Ag (111) deposited on Sr-terminated SrHfO3 (101)
functional: r²SCAN+rVV10
vertical distance across the interface: 2.61 angstrom

Cu2SnTe3 (010) on a GeAsSe (001) substrate
functional: r²SCAN+rVV10
remark: this method failed a lab check: work of separation
work of interfacial separation: 0.206 J m-2

Si (111) deposited on YOF (0001), lattice match 3
functional: r²SCAN+rVV10 with HSE06 band edges
VBO (Si − YOF): 3.98 eV
CBO (Si − YOF): -1.57 eV

MgWO4 (110) on a c-BN (110) substrate
functional: r²SCAN+rVV10
work of interfacial separation: 1.56 J m-2
shortest interatomic distance across the interface: 1.52 angstrom
interface dipole potential: -1.13 eV

CaZrO3 (100) on a Ge (110) substrate, lattice match 3
functional: r²SCAN+rVV10
work of interfacial separation: 1.39 J m-2
shortest interatomic distance across the interface: 1.91 angstrom
interface dipole potential: -1.44 eV

trigonal Nb4Ba5O15 (P-3m1, no. 164)
functional: r²SCAN
E_form: -3.21 eV atom⁻¹

Ga0.8125Al0.1875Sb/InAs heterojunction, pseudomorphic on GaSb(110)
functional: HSE06 with spin–orbit coupling
CBO (InAs − Ga0.8125Al0.1875Sb): -1.08 eV
VBO (Ga0.8125Al0.1875Sb − InAs): 0.531 eV
calculated band gap Eg of Ga0.8125Al0.1875Sb: 0.802 eV
calculated band gap Eg of InAs: 0.253 eV

cubic ZrO2 (110) on a RhF3 (10-14) substrate
functional: r²SCAN+rVV10
work of interfacial separation: 3.17 J m-2
shortest interatomic distance across the interface: 2.02 angstrom
interface dipole potential: -2.83 eV

Sr2Nb5O9 (001) on an InGaAs2 (001) [zincblende (100)] substrate
functional: r²SCAN+rVV10
shortest interatomic distance across the interface: 1.96 angstrom
interface dipole potential: -2.50 eV

PtRe deposited on a-Al2O3
functional: r²SCAN
remark: a learned potential made the glass; this method failed a lab check: effective work function on HfO₂
effective workfunction Φ_eff: 4.88 eV

Fm-3m PrN(100) on P63mc AlN(10-10), fit 2
functional: r²SCAN+rVV10
work of interfacial separation: 1.52 J m-2
shortest interatomic distance across the interface: 1.95 angstrom
interface dipole potential: -1.87 eV

PbTi0.25Zr0.75O3/Sr0.5Pb0.5Zr0.75Ti0.25O3 heterojunction, pseudomorphic on PbTi0.25Zr0.75O3(001)
functional: a dielectric-dependent hybrid with spin–orbit coupling
remark: this method failed a lab check: barrier for electrons
CBO (Sr0.5Pb0.5Zr0.75Ti0.25O3 − PbTi0.25Zr0.75O3): 0.165 eV